## diamond cubic Si (space group Fd-3m), Ag on Si's site next to interstitial H, charge 0, spin 1, about C3v symmetry, nucleus: Si with 4 Si at 2.34 to 2.36 Å, 3.71 Å from the atom with the most spin, mean of 9 alike
HSE06 results
remark: not fully relaxed; the isotropic part lacks core polarization
²⁹Si isotropic hyperfine coupling constant: -9.59 MHz
anisotropic HF interaction constant b for ²⁹Si (defined by A∥ = a + 2b): -1.97 MHz

## H interstitial near the Al2O3–Si(001) interface, 0.8 Å into the Si from interface 1, the upper (001) face of Si against Al2O3, bonded to 1 O at charge +1, bonded to 1 Si at charge -1
HISS results
remark: one site in one model; one charge is only metastable; its depth differs with its charge; the same calculation in HSE06 missed its lab check
energy of the +1/0 charge transition level above the valence-band maximum of silicon: 1.96 eV

## niobium nitride Nb2N (space group P-31m), Ge diffusing by the vacancy mechanism, substitutional on the Nb site, paired with V_Nb
optB86b-vdW on r2SCAN geometries results
remark: the same calculation in r2SCAN missed its lab check
extrinsic diffusion activation energy (fixed vacancy concentration): 2.43 eV

## product complex of the gas-phase protolysis W((CH3)3CN)2(N(CH3)2)2 + CH3OH → W((CH3)3CN)2(N(CH3)2)(CH3O) + HN(CH3)2, 2S+1 = 1
ωB97M-V//ωB97X-D3(BJ) results
remark: not checked against measurements
H − H(separated reactants) at 298 K: -73.9 kJ mol⁻¹

## transition state for conversion of WHBr4 and H2 into WH2Br3 and HBr by homogeneous vapor-phase protonolysis, reaction path with 2S+1 = 2
ωB97X-V results
d(H–Br) of the forming bond: 1.65 Å
H–Br Mayer bond order (forming bond): 0.52

## 1T-HfSe2 monolayer, free-standing, with one top-side Se point vacancy and one Zr atom
RPBE on r2SCAN+rVV10 geometries results
remark: not checked against measurements; may not be converged; a trap on the path costs more to leave; from below, a trap on the path costs more to leave; assumes that the spin changes freely
penetration barrier from above, relative to the landing site: 1.56 eV
activation energy for passing through the sheet from below, starting from the landing site: 1.74 eV

## HfO2 in the tetragonal P42/nmc structure with La replacing 3.12% of the cations and H replacing 1.56% of the anions, fully relaxed, single Hf31LaO63H SQS
r2SCAN+rVV10 results
mean net Bader charge of La: 2.15 e
mean net Bader charge of Hf: 2.73 e
mean net Bader charge of O: -1.37 e
mean net Bader charge of H: -0.62 e

## H-rich nitride or polysilazane cluster SiH(NH2)2-H: Si-H bond cleavage by aqueous OH⁻, 3 additional explicit water molecules, 1 M etchant, associative mechanism
ωB97M-V/SMD//B3LYP-D4 results
remark: this method missed its lab check; the change with temperature is unreliable
largest free energy barrier at 80 °C measured from the reactants or any preceding minimum: 69.9 kJ mol⁻¹
log10 of the pseudo-first-order Eyring rate constant per bond in s⁻¹ at 80 °C and 1 mol/L etchant: 2.5

## exit-channel complex of the gas-phase GeCl3CH2CH3 + Zn(C2H5)2 → GeCl2(CH2CH3)2 + Zn(C2H5)Cl ligand exchange, 2S+1 = 1
PBE0-D3(BJ)//ωB97X-D3(BJ) results
remark: not checked against measurements
H − H(separated reactants) at 298 K: -133.7 kJ mol⁻¹

## gaseous SbH2(iPr), name: dihydrido(isopropyl)antimony
G0W0@ωB97X-D3(BJ)//ωB97X-D3(BJ) results
remark: not checked against measurements
vertical ionization energy from occupied level 2 (counted from the HOMO, degenerate levels as one): 10.6 eV
vertical ionization energy from occupied level 3 (counted from the HOMO, degenerate levels as one): 11.8 eV
vertical ionization energy from occupied level 4 (counted from the HOMO, degenerate levels as one): 12.4 eV
vertical ionization energy from occupied level 5 (counted from the HOMO, degenerate levels as one): 13.8 eV
vertical ionization energy from occupied level 6 (counted from the HOMO, degenerate levels as one): 14.3 eV
vertical ionization energy from occupied level 7 (counted from the HOMO, degenerate levels as one): 14.9 eV

## adsorbate-free Cu(111), C atom (bonded to 2 H, N and C) of intact adsorbed (3-aminopropyl)triethoxysilane, surface coverage 0.67 nm⁻²
RPBE ΔSCF on r2SCAN+rVV10 geometries results
remark: its lab check passed, but had no case like this
C 1s binding energy (referenced to the Fermi level, calibrated to one measured line): 285.82 eV

## one N atom on free-standing monolayer h-BN with a 21.8° tilt boundary of pentagons and heptagons, with B-B bonds, the relaxed defect's two sides differ, and one is called the upper
HSE06-D3(BJ) on r2SCAN+rVV10 geometries results
remark: r2SCAN+rVV10 missed the one such barrier measured; bonds of the sheet break open; only between two bound sites, not for getting free; leaving the opening costs more; changing places with one of the sheet's atoms may be far easier; partly strain, at r2SCAN+rVV10's lattice constant
barrier to pass through the sheet from where it lands, from above: 3.00 eV
bottom-to-top penetration barrier from the landing site: 2.14 eV

## hydroxylated m-HfO2(-111) termination (per nm²: 2.3 terminal OH, 2.3 μ-OH, 2.3 H2O), surface O atom (bonded to H and Hf, and to Hf of the adsorbate; accepting an H bond from O; 0.3 Å below the adsorbate-free surface's top heavy atom) beside intact adsorbed Hf(NMe2)4, surface coverage 0.76 nm⁻²
r2SCAN+rVV10 results
remark: at best metastable, as a reacted form is lower; a bond of the surface opens
oxygen–hydrogen bond length: 0.97 Å
oxygen–hafnium bond length: 2.17 Å
O–Hf bond length to the adsorbate: 2.34 Å
H···acceptor distance of the hydrogen bond accepted from O: 1.72 Å

## a regular Si atom (as a self-trapping site) near the interface of HfO2/SiO2 on Si(110), 1.6 Å into the amorphous SiO2 from interface 3, the second interface of SiO2 with HfO2, at a site bonded to 4 O, Fermi level at the VBM of Si
r²SCAN results
remark: one site in one model; not checked against measurements
E_f(q = 0) relative to the neutral as-built site: 0.00 eV

## cubic Y2O3 (space group Ia-3), Zr dopant on an Y site, Y site, CN = 6 (O), d_avg = 2.28 Å, M = 1 μB (q = 0), 0 μB (q = -1), metastable at q = -1
HISS results
remark: the host itself traps this carrier about as well; this method missed its lab check
acceptor ionization energy (0/−1): 6.21 eV
E_c − ε(0/−1): 0.21 eV

## reaction Ta(N(CH3)2)5(NH)* + H* → Ta(N(CH3)2)4(NH)* + HN(CH3)2* on N-terminated ε-TaN(10-11)
rev-vdW-DF2 results
remark: this method missed its lab check
E_TS − E_IS, with the reactants adsorbed separately as the initial state: 1.85 eV